When Sr₂Bi₂S₅ [Pnma] is calculated with rev-vdW-DF2, the energy of formation is -1.24 eV per atom.

We ran r²SCAN on a (0001)-oriented surface of Ni2In-type dicobalt germanide and found that its surface energy is 1.15 J/m².